[r²SCAN] Sr2Sn (Pnma), evaluated at temperature T = 300 K: frequency below which heat is carried (50%) = 35 cm-1, frequency below which heat is carried (90%) = 89 cm-1